[HSE] CaAu2GaAl (P4/nmm, no. 129): density of states N(E) averaged over approximately E_F ± 0.2 eV = 0.356 states/eV per atom
[r²SCAN] Fe3Co3Ni(110) slab (I4mm, no. 107), 6.9 Å thin film: density of states N(E) averaged over approximately E_F ± 0.2 eV = 0.782 states/eV per atom, spin polarization P close to the Fermi level = -63.35 %, largest atomic spin magnetic moment = 3.219 μ_B
[GGA-PBEsol] BaMgCu2(11-20) slab (R-3m, no. 166), 6.8 Å thin film (remark: doubtful): density of states N(E) averaged over approximately E_F ± 0.2 eV = 0.512 states/eV per atom
[BLYP] Ru2CoNi2Al3 (R3m, no. 160): density of states N(E) averaged over approximately E_F ± 0.2 eV = 0.770 states/eV per atom, spin polarization P close to the Fermi level = -54.07 %, largest atomic spin magnetic moment = 1.681 μ_B
[r²SCAN] Pd6BBi2 (Fm-3m), (111) surface, 14.5 Å film (remark: doubtful): density of states N(E) averaged over approximately E_F ± 0.2 eV = 0.503 states/eV per atom
[HSE12s] LaPdGe2Si (I4mm, no. 107): density of states N(E) averaged over approximately E_F ± 0.2 eV = 0.218 states/eV per atom
[r²SCAN] Hf4Ru3Ir, (100) film, about 11 Å thick ({110} on the underlying cubic axes), with Co for the outermost Ru: density of states N(E) averaged over approximately E_F ± 0.2 eV = 0.376 states/eV per atom
[r²SCAN] Ca2YAg(110) slab (P4mm, no. 99), 12.9 Å thin film (remark: doubtful): density of states N(E) averaged over approximately E_F ± 0.2 eV = 0.997 states/eV per atom
[r2SCAN+SOC] Pt2Sn(100) slab (I4/mmm, no. 139), 7.8 Å thin film: density of states N(E) averaged over approximately E_F ± 0.2 eV = 0.557 states/eV per atom
[r2SCAN+rVV10] TiZn(101) slab (P4/mmm, no. 123), 18.0 Å thin film: density of states N(E) averaged over approximately E_F ± 0.2 eV = 1.108 states/eV per atom
[GGA-PBEsol] Au5In(110) slab (P2/m, no. 10), 8.5 Å thin film (remark: doubtful: the cells may differ in a second way, such as a distortion that only some of them made, so their differences needn't come from the stated change): density of states N(E) averaged over approximately E_F ± 0.2 eV = 0.356 states/eV per atom
[BLYP] Ca2Pt2Pd2P3(100) slab (I-4m2, no. 119), 8.2 Å thin film: density of states N(E) averaged over approximately E_F ± 0.2 eV = 0.500 states/eV per atom
[r²SCAN] MgCo3Al2, film with its surfaces parallel to the (110) planes, approximately 8 Å thick, with In on the outermost Al sites: density of states N(E) averaged over approximately E_F ± 0.2 eV = 0.516 states/eV per atom, spin polarization P close to the Fermi level = -21.95 %, largest atomic spin magnetic moment = 1.730 μ_B
[r²SCAN] BaAgSi, film with its surfaces parallel to the (11-20) planes, ca. 11 Å thick, in the ordered crystal's own setting: density of states N(E) averaged over approximately E_F ± 0.2 eV = 0.850 states/eV per atom
[rVV10] Nb2WSi2(100) slab (P4/mbm, no. 127), 9.8 Å thin film: density of states N(E) averaged over approximately E_F ± 0.2 eV = 0.547 states/eV per atom
[BLYP] Ti3Rh2Pt2 (C2/m, no. 12): density of states N(E) averaged over approximately E_F ± 0.2 eV = 0.871 states/eV per atom